reaction RuCp2* → Ru(Cp)* + (Cp)* on Ru(10-15) precovered with 1.8 (Cp) per nm², A = 1.69 nm² / r2SCAN+rVV10//rev-vdW-DF2 (remark: the same calculation in rev-vdW-DF2 missed its lab check on clean surfaces' barriers; the barrier may be too high, as the path starts above the reactants' lowest state) / intrinsic activation energy of the surface step, from the adsorbed reactant 0.68 eV / energy of the activated complex relative to the reactant in the gas phase -1.76 eV
otherwise H-saturated Ge(001)(2×1), reaction Ge2H6(g) → GeH3* + GeH3* (dissociative adsorption; GeH3 goes to the Ge atom and GeH3 to the Si atom) at the two atoms of one dimer (bare Ge and bare Si), surface supercell of 2.56 nm² / RPBE//r2SCAN+rVV10 (remark: not checked against measurements) / adsorption energy before reaction, E(adsorbed) − E(separated) 0.19 eV / ΔE_rxn from the separated reactants to the product, at the most favourable site found -1.45 eV
ruthenium monosilicide (RuSi) (Pm3̄m, #221), vacancy-mediated Si self-diffusion jump, 2.91 Å hop along (1, 0, 0) in fractional coordinates / r²SCAN (remark: not checked against measurements) / migration energy E_m 1.91 eV
3C-SiC (F-43m), O on C's site, charge +2 / r2SCAN + T-matrix (remark: not checked against measurements; the defect's scattering is probably a little low; a weak resonance can come from the cell's size) / phonon frequency at the scattering resonance 6.0 THz
(0001) plane of low quartz (α-SiO₂) with a silanol number of 9.7 OH/nm² (all geminal), ordered monolayer of the aminosilane C8H21NSi (O-H* + R-SiMe2(NMe2) → O-SiMe2R* + HNMe2, R = butyl), coverage 1.95 molecules nm⁻², 2 per surface cell / r2SCAN+rVV10 on rev-vdW-DF2 geometries (remark: this kind of calculation missed its lab check; such changes were mostly too negative) / work function change upon coating (vacuum level shift, no band bending) -0.85 eV
zircon-type hafnium orthosilicate, O vacancy, global-minimum configuration found for each charge state / HSE06 (remark: not checked against measurements) / minimum principal component of the elastic dipole tensor, charge state +2, Fermi level at the valence band maximum (positive for expansion) -5.1 eV / P_2 (principal elastic dipole components ordered P_1 ≤ P_2 ≤ P_3, positive = expansive), q = +2, E_F = E_VBM 2.4 eV / largest eigenvalue of the defect force-dipole tensor at charge +2, with the Fermi level at the valence band edge (positive when the defect expands the lattice) 12.5 eV
MoCp(CO)2 adsorbed on Mo(321) / rev-vdW-DF2 / net QTAIM charge on the adsorbate -2.29 e / Δφ on adsorption at 1.67 nm² per adsorbate -0.35 eV / largest harmonic frequency of the adsorbed species 3156 cm-1
Si–O hydrolysis (cluster: SiF₃-OSi(OH)₂F, model for: SiO₂, reagent and solvent: water), neat H₂O, associative path, 3 added explicit H₂O / ωB97M-V/SMD//B3LYP-D4 (remark: this method missed its lab check; the change with temperature is unreliable) / Gibbs energy of activation at 80 °C taken as the largest increase from the reactants or any preceding minimum 30.7 kJ/mol / log10(k_Eyring/s⁻¹) per bond at 80 °C in pure water 8.3 / Gibbs energy of activation at 160 °C taken as the largest increase from the reactants or any preceding minimum 45.6 kJ/mol / log10(k_Eyring/s⁻¹) per bond at 160 °C in pure water 7.5
a-InGaZnO₄ cooled at a rate of 3 × 10¹² K/s, O atom (bonded to 1 In and 4 Zn; 3.44 Å from the defect) at an O vacancy holding one H (charge +1; as H on metal; the missing O was bonded to 2 In and 1 Zn; nearest metals Zn at 1.8 Å, In at 2.1 Å, In at 2.1 Å, Ga at 3.3 Å and Zn at 3.5 Å) / r²SCAN (remark: not checked against measurements; a learned potential made the glass; without the cell's charged background, about 0.2 eV higher per unit of positive charge; with the core hole its sign may differ) / O 1s XPS binding energy shift (initial-state approximation) referenced to the mean of all O sites in the defect-free film 0.42 eV / initial-state contribution to the O 1s binding energy shift, referenced to the same atom with no defect present 0.19 eV
aqueous cleavage of the Al-O bond of Al(OH)2(H2O)-OSi(OH)3 (a cluster model of a silicate of Al) by water (helped by NH3), with 3 extra water molecules treated explicitly, 1 mol L⁻¹ etchant, via hydrolysis / r2SCAN-D4/SMD//B3LYP-D4 (remark: this method missed its lab check; the change with temperature is unreliable; the metal has fewer neighbors than in many solids, so may react far more easily than its film; the metal may hold too few waters; ωB97M-V's barriers on metals are below measured ones; forms with a further bridge, which can be much lower, were left out) / base-10 logarithm of the per-bond Eyring rate in s⁻¹ at 80 °C and an etchant concentration of 1 mol L⁻¹ 1.4
wurtzite indium(III) nitride, Ti dopant on an In site / r2SCAN with HSE06 band edges (remark: a further charge may be stable; this method missed its lab check) / most positive stable charge 1 e / lowest value of q among the stable charge states 0.00 e
4H-SiC (P63mc) doped with gallium to 1.3×10²¹ cm⁻³ (2.78% of the carbon sites), r2SCAN cell dimensions of the dopant-free crystal, periodic neutral dopants, h site 4-fold coordinated by Si, local point group 3m, spin-orbit effects excluded / HSE06 on r2SCAN geometries (remark: not checked against measurements; another form is close in energy, and other methods may prefer it; the valence band edge is ill-defined) / theoretical mean energy of the second-lowest minority-spin impurity band in the gap (above the valence band edge) 1.12 eV / theoretical bottom of the second-lowest minority-spin impurity band in the gap (above the valence band edge) 0.80 eV / theoretical top of the second-lowest minority-spin impurity band in the gap (above the valence band edge) 2.06 eV / filling of the second-lowest minority-spin impurity band in the gap 75 % / share on Ga of the second-lowest minority-spin impurity band in the gap 32 % / share of the second-lowest minority-spin intragap impurity band carried by the host atoms adjacent to the Ga dopant 27 %